Simulation summary

Q: What does MS-B86bl give for the (10-10) Y3PtAl3Si2 surface (P-62m, #189) (11.8 Å film) (remark: doubtful: it includes the strain energy of another functional's geometry)?
A: The surface formation energy is 1.1 J m⁻².

Task: estimate the DFT-HSE06 result for a substitutional Ga impurity at the Ge site (GaGe) (site 3 of 4) in a sheet of Ge4SSe3 (1 in 16).
Answer: valence band maximum below the vacuum level 4.3 eV